First-principles data

At the a calculation of effective masses (r²SCAN on HSE06's structure, without spin-orbit coupling) level, KBiTe2 in R-3m shows a mean hole mass of 1.38 mₑ, a hole mass in the lightest direction of 0.94 mₑ, a hole mass in the heaviest direction of 19.5 mₑ, a density-of-states mass of the holes of 8.58 mₑ, a holes' distance to the next band at their edge of 0.48 eV and a holes' least distance to the next band, among the states near their edge of 0.09 eV.
According to r²SCAN, averaged at 300 K, Li2ZnSiSe4 in Pc has a mean hole mass of 1.17 mₑ.
According to r²SCAN+rVV10, averaged at 300 K, Cs2AgRhCl6 in Fm-3m has a mean hole mass of 4.92 mₑ.